Simulation summary

r²SCAN gives LiLaC2N4 [P21/m] (300 K) a lattice thermal conductivity along the a axis of 5.0 W/m·K, a b-direction phonon thermal conductivity kph of 5.7 W/m·K and a κL along c of 4.3 W/m·K.
r²SCAN predicts that CaH2P2O7 [C2/c] (at 300 K) has a lattice thermal conductivity along the a axis of 4.5 W/m·K, a b-direction phonon thermal conductivity kph of 3.4 W/m·K and a κL along c of 3.5 W/m·K.
r²SCAN+U predicts that Rb2Ni(H2P2O7)2·2H2O [P-1] (at 300 K) has a κL of 1.2 W/m·K, a lattice thermal conductivity κ_pure of isotopically pure material of 1.2 W/m·K, a lattice thermal conductivity at a grain size of 100 nm of 1.1 W/m·K, a lattice thermal diffusivity (D_lat) of 0.63 mm²/s and a Cv-weighted anharmonic phonon linewidth as % of frequency of 4.0.
r²SCAN gives SrMg3C4O12 [R32] (600 K) a lattice thermal conductivity along the a axis of 2.3 W/m·K, a b-direction phonon thermal conductivity kph of 2.3 W/m·K and a κL along c of 2.0 W/m·K.